Calculated properties

a-SiO2 with an OH site density of 4.1 sites/nm², reaction O-H* + Hf(NMe2)4 → O-Hf(NMe2)3* + HNMe2 (Hf(NMe2)4 = tetrakis(dimethylamido)hafnium) at a full inhibitor layer of 2,2,6,6-tetramethyl-3,5-heptanedione (enol) (bound by Hthd + OH* → C11H19O2* + H2O; 1.4 per nm²), 1.45 nm² cell, gas at 10 Pa by transition-state theory on optB88-vdW//r²SCAN+rVV10 (remark: not checked against measurements; from a constrained structure, not a true saddle; one patch of a glass that a learned potential made; the reference layer relaxed to a lower form; the slab has a lower form; with estimated vibrations) => log10 of the net rate per site in s⁻¹ at 150 °C, ignoring competing reactions -6.8, log10 of the net rate per site in s⁻¹ at 250 °C, ignoring competing reactions -6.5, log10 of the net rate per site in s⁻¹ at 350 °C, ignoring competing reactions -6.3
amorphous Al2O3 with 7.2 OH per nm², reaction [C6H5N]H* + Ru(EtCp)2 → [C6H5N]Ru(EtCp)* + EtCpH (Ru(EtCp)2 = bis(ethylcyclopentadienyl)ruthenium) at a full inhibitor layer of aniline (bound by aniline + OH* → C6H6N* + H2O; 4.5 per nm²), less one molecule per cell,, 1.11 nm² cell, gas at 10 Pa by transition-state theory on optB88-vdW//r²SCAN+rVV10 (remark: not checked against measurements; a higher saddle may lie on the way; crowded by its periodic images; one patch of a glass that a learned potential made; the slab has a lower form; with estimated vibrations) => log10 of the net rate per site in s⁻¹ at 150 °C, ignoring competing reactions -36.3, log10 of the net rate per site in s⁻¹ at 250 °C, ignoring competing reactions -29.8, log10 of the net rate per site in s⁻¹ at 350 °C, ignoring competing reactions -25.4
clean ruthenium (10-10) surface, reaction BuSH → C4H9S* + H* (by C-H scission; BuSH = butanethiol), 0.92 nm² cell, gas at 10 Pa by transition-state theory on rev-vdW-DF2//r²SCAN+rVV10 (remark: this method missed its lab check on sticking probabilities; assumes that the H is carried off; its electronic state is in doubt; r2SCAN+rVV10's magnetism here may be an artefact; with estimated vibrations) => log10 of the net rate per site in s⁻¹ at 150 °C, ignoring competing reactions 4.4, log10 of the net rate per site in s⁻¹ at 250 °C, ignoring competing reactions 4.4, log10 of the net rate per site in s⁻¹ at 350 °C, ignoring competing reactions 4.3, log10 of the net rate per site in s⁻¹ at 450 °C, ignoring competing reactions 4.3
clean tungsten (110) surface, reaction HfCp(NMe2)3 → C11H22HfN3* + H* (by C-H scission; HfCp(NMe2)3 = (cyclopentadienyl)tris(dimethylamido)hafnium) at a full inhibitor layer of trimethoxy(propyl)silane (bound by Si(nPr)(OMe)3 → SiC5H13O2* + CH2O* + ½ H2; 2.0 per nm²), 1.48 nm² cell, gas at 10 Pa by transition-state theory on optB88-vdW//r²SCAN+rVV10 (remark: not checked against measurements; a product has no bond to the surface, and might desorb; assumes that the H is carried off; the inhibitors move aside, over an unknown barrier; with estimated vibrations) => log10 of the net rate per site in s⁻¹ at 150 °C, ignoring competing reactions -13.4, log10 of the net rate per site in s⁻¹ at 250 °C, ignoring competing reactions -12.2, log10 of the net rate per site in s⁻¹ at 350 °C, ignoring competing reactions -11.4
a-HfO2 with an OH site density of 6.7 sites/nm², reaction O-H* + HfI4 → O-HfI3* + HI at a full inhibitor layer of bis(dimethylamino)dimethylsilane (bound by SiMe2(NMe2)2 + H* → SiC4H12N* + C2H7N; 1.7 per nm²), 1.19 nm² cell, gas at 10 Pa by transition-state theory on r²SCAN+rVV10 (remark: not checked against measurements; an unconfirmed saddle; includes a rearrangement of the surface; one patch of a glass that a learned potential made; other bonds change too; with estimated vibrations) => log10 of the net rate per site in s⁻¹ at 150 °C, ignoring competing reactions 4.0, log10 of the net rate per site in s⁻¹ at 250 °C, ignoring competing reactions 3.9, log10 of the net rate per site in s⁻¹ at 350 °C, ignoring competing reactions 3.9
amorphous Si3N4 with 4.3 NH2 and 4.3 NH per nm², reaction WF6 → WF5* + F* at a full inhibitor layer of acetylacetone (enol) (bound by Hacac + NH2* → C5H7O2* + NH3; 3.4 per nm²), 1.16 nm² cell, gas at 10 Pa by transition-state theory on optB88-vdW//r²SCAN+rVV10 (remark: not checked against measurements; from a constrained structure, not a true saddle; its edge-sharing tetrahedra may be unusually reactive; one patch of a glass that a learned potential made; the product can fall back, so it assumes a further step that takes 1 s; the slab has a lower form; with estimated vibrations) => log10 of the net rate per site in s⁻¹ at 250 °C, ignoring competing reactions -15.3, log10 of the net rate per site in s⁻¹ at 400 °C, ignoring competing reactions -14.6, log10 of the net rate per site in s⁻¹ at 550 °C, ignoring competing reactions -14.2
a-MoO3 with 4.1 OH/nm² (Mo native oxide model), reaction OH* + aniline → NHPh* + H2O, 1.46 nm² cell, gas at 10 Pa by transition-state theory on r²SCAN+rVV10 (remark: this method missed its lab check on sticking probabilities; an electron probably moves on adsorption; an upper limit; one patch of a glass that a learned potential made; the adsorbed molecule is an ion; with estimated vibrations) => log10 of the net rate per site in s⁻¹ at 150 °C, ignoring competing reactions -5.2, log10 of the net rate per site in s⁻¹ at 250 °C, ignoring competing reactions -4.0, log10 of the net rate per site in s⁻¹ at 350 °C, ignoring competing reactions -3.5, log10 of the net rate per site in s⁻¹ at 450 °C, ignoring competing reactions -3.0
bare Cu(111), reaction [C6H6N]* + Hf(OtBu)4 → OtBu* + [C6H6N]Hf(OtBu)3 (Hf(OtBu)4 = tetrakis(tert-butoxo)hafnium) at a full inhibitor layer of aniline (bound by aniline → C6H6N* + ½ H2; 5.4 per nm²), 1.48 nm² cell, gas at 10 Pa by transition-state theory on r²SCAN+rVV10 (remark: not checked against measurements; a surface atom is drawn up, over an unknown barrier; an inhibitor lifts off the surface, over an unknown barrier; an unconfirmed saddle; with estimated vibrations) => log10 of the net rate per site in s⁻¹ at 150 °C, ignoring competing reactions -30.4, log10 of the net rate per site in s⁻¹ at 250 °C, ignoring competing reactions -24.4, log10 of the net rate per site in s⁻¹ at 350 °C, ignoring competing reactions -20.7